Simulation summary

formula & symmetry & case & theory & remark & result \\
\hline
(100) tetragonal SrPdP surface & #109 & 10.5 Å film & PBEsol & - & E$_{surf}$ 1.11 J/m^2 \\
rhombohedral Ga$_3$Al$_5$P$_4$As$_4$ & #160 & neutral Al$_{\mathrm{Ga}}$ (next to 1 As and 3 P), 48-atom cell & r²SCAN & - & mean radial displacement of the defect's first coordination shell (positive outward) 0.000 angstrom; maximum atomic displacement in the host lattice 0.003 angstrom \\
hexagonal BaAgBi & #187 & neutral v$_{\mathrm{Ag}}$, 24-atom cell, from the pure elements & PBEsol & - & defect formation energy 0.42 eV \\
CaRh2 & Fd-3m & neutral N interstitial, 24-atom cell, Ca-rich & PET-OMat-S (machine-learned potential) & - & defect formation energy 0.22 eV \\
MgCd2HgTe4 & - & (11-20) film, about 9 Å thick & BEEF-vdW & - & electron affinity 4.11 eV \\
(11$\bar{2}$0) trigonal Zr$_4$CN$_3$ surface & #164 & 8.0 Å film & HISS & - & calculated bandgap 0.00 eV \\
InAl3As3Sb & R3m & (11-20) surface, 4.2 Å film & r²SCAN & - & E$_{surf}$ 0.54 J/m^2 \\
tetragonal FeCo$_4$Ga$_3$ & #123 & Os$_{\mathrm{Fe}}$, 1 in 4 & PBEsol & doubtful & net magnetic moment of the simulation cell (spin only) 19.37 μB \\